Computed values

compound & symmetry & theory & remark & energy of formation [eV/atom] \\
\hline
cubic Cs2LiFeCl6 & No. 225 & TPSS & not the ground state & -1.51 \\
hexagonal ZrNiGa & No. 189 & DFT-r2SCAN & - & -0.70 \\
monoclinic SrPbSCl2 & No. 10 & DFT-PBEsol & doubtful: it includes the strain energy of another functional's geometry & -1.65 \\
orthorhombic WMn2InB4 & No. 47 & PET-OMat-S (machine-learned potential) & - & -0.20 \\
monoclinic Ga4In4As6BiSb & No. 6 & DFT-r2SCAN & - & -0.27 \\
AgPbOBr & P4/nmm & DFT-HSE06 & doubtful: it includes the strain energy of another functional's geometry & -0.75 \\
trigonal In5AlP5Sb & No. 156 & PBEsol+D3(BJ) & doubtful: it includes the strain energy of another functional's geometry & -0.11 \\
trigonal Na2ThP2 & No. 164 & DFT-HSE06 & - & -0.99 \\
tetragonal MnNi6Cu & No. 123 & DFT-HSE06 & - & -0.11 \\
FeNiGa2 & P4/mmm & DFT (LDA) & doubtful: it includes the strain energy of another functional's geometry & -0.37 \\
trigonal VZr2Pt2S10 & No. 164 & SCAN+rVV10 & doubtful: it includes the strain energy of another functional's geometry & -1.15 \\
rhombohedral Pb5GeSn4 & No. 160 & DFT-r2SCAN & - & 0.15 \\
orthorhombic FeRhPtNi & No. 47 & DFT-PBEsol & - & -0.11 \\
orthorhombic Mn2CoPb3 & No. 65 & PET-OMat-S (machine-learned potential) & - & 0.26 \\
rhombohedral Mo3NbC2N2 & No. 166 & DFT-PBEsol & - & -0.29 \\
orthorhombic FeTi2Si2 & No. 71 & DFT-HSE06 & - & -0.44 \\
trigonal Ti2C & No. 164 & DFT (LDA) & - & -0.65 \\
Tl2MoBr5I & I4mm & DFT (LDA) & doubtful: it includes the strain energy of another functional's geometry & -1.07 \\
rhombohedral Co2NiSi2 & No. 160 & DFT (LDA) & doubtful: it includes the strain energy of another functional's geometry & -0.53 \\
triclinic Na4Li4HfZrO8 & No. 2 & LAK & doubtful: it includes the strain energy of another functional's geometry & -2.61 \\
orthorhombic Mo3B4 & No. 71 & RPA@r2SCAN & - & -0.42 \\
orthorhombic CaFeGe2 & No. 63 & DFT-PBEsol & - & -0.37 \\
hexagonal Hf4AuC2As & No. 187 & PET-OMat-S (machine-learned potential) & - & -0.88 \\
rhombohedral NiAg2Mn2O6 & No. 146 & rMS-RPBEl & doubtful: it includes the strain energy of another functional's geometry & -1.03 \\
cubic LiBa2O6Br & No. 225 & DFT-PBEsol & - & -1.60 \\
Sr2NiCuAs2 & P-6m2 & RPA@r2SCAN & doubtful: it includes the strain energy of another functional's geometry & -0.89 \\
orthorhombic CaPtAs2 & No. 63 & DFT-PBEsol & - & -0.77 \\
Ni2VSi & Pmc21 & MACE-MPA-0 (machine-learned potential) & doubtful: it relaxed to a cell whose proportions differ from the given one's by over 8% & -0.30 \\
AgInP2SeS5 & P1 & r2SCAN+D3(BJ) & - & -0.47 \\
rhombohedral Sr2LaTaO6 & No. 148 & MACE-MPA-0 (machine-learned potential) & - & -3.26 \\
trigonal NaLi2YP2 & No. 164 & DFT-r2SCAN & - & -1.09 \\
trigonal Ga4NP2Sb & No. 156 & PET-OMat-S (machine-learned potential) & - & -0.11 \\